According to r²SCAN with HSE06 band edges, a Si_{Mg} center in orthorhombic MgSiO3 perovskite (in the growth that favours it most) (remark: further charges may be stable) has a formation energy with the Fermi level at midgap of 2.71 eV. According to r²SCAN, a self-trapped hole in La2W2O9 (P-1) has an energy gain upon self-trapping of 0.83 eV, a level energy relative to the VBM (E − E_VBM) of 2.24 eV, a lattice distortion energy of 1.41 eV and a hopping barrier of 0.55 eV. At the r²SCAN level, the ordered Ge0.3125Si0.6875(001) surface (No. 1) (outermost layer Si, subsurface Ge, Si and Ge, from the bulk band edges) shows an electron affinity (EA) of 4.11 eV. According to r²SCAN+rVV10 with HSE06 band edges, Sb vacancy in BiSbTe3 (P2/m) (in the growth that favours it most) (remark: further charges may be stable) has a defect formation energy ΔHD,q (q = +1, EF = EV) of 1.06 eV and a defect formation energy ΔHD,q (q = -3, EF = EV) of 1.27 eV. According to r²SCAN, a chemically disordered alloy of Al3.778Rh0.222C3 (No. 166) (remark: Its Rh was calculated without spin, though such an ion may have a moment. In our three tests the state with spin was the lower, so these values may be a wrong state's) has a cell volume per atom of 11.5 A^3/atom. According to PBE0, Ca on Hf's site next to Ti on Hf's site in monoclinic HfO2 (P21/c) has an E_bind for Ca_{Hf}′′ + Ti_{Hf}× -> (Ca_{Hf}–Ti_{Hf})′′ (isolated defects minus complex) of 0.35 eV and an E_bind for Ca_{Hf}′′ + Ti_{Hf}′ -> (Ca_{Hf}–Ti_{Hf})′′′ (isolated defects minus complex) of -0.31 eV. According to r²SCAN with HSE06 band edges, a P_{Ga} center in wurtzite GaP (No. 186) has a transition level ε(+2/+1) measured from the VBM of 0.85 eV, a transition level ε(+2/+1) measured down from the CBM of 1.31 eV, a transition level ε(+1/0) measured from the VBM of 0.97 eV, a transition level ε(+1/0) measured down from the CBM of 1.19 eV, a transition level ε(0/−1) measured from the VBM of 1.80 eV and a transition level ε(0/−1) measured down from the CBM of 0.36 eV. According to r²SCAN with HSE06 band edges, Sb on Te's site in Sr2MgTeO6 (C2/m) (remark: further charges may be stable) has a free-to-bound emission linewidth at 300 K (electron capture in charge state 0) of 0.69 eV. At the r²SCAN+U level, the BaLa2Cr2TiO9(111) surface (No. 65) (outermost layer O (out of BaTiO), subsurface half a layer of O, LaCr (out of LaCrO) and 2 O, from the bulk band edges) shows an electron affinity (EA) of 2.89 eV. At the HSE level, Mg_{Hf}-Y_{Zr} in ordered Hf0.5Zr0.5O2 (No. 7) (an ordered alloy) shows an E_bind for Fermi level in the middle of the gap (isolated defects minus complex) of -0.24 eV and an E_bind for Fermi level at the conduction band minimum (isolated defects minus complex) of -0.24 eV. According to HSE, a random alloy of V1.75Ga0.25O3 (C2/c) has a calculated Eg of 2.23 eV. At the r²SCAN level, a self-trapped hole polaron in Mg2GaSbN4 (No. 31) shows an energy gain upon self-trapping of 0.15 eV, a level energy relative to the VBM (E − E_VBM) of 0.53 eV and a lattice distortion energy of 0.38 eV.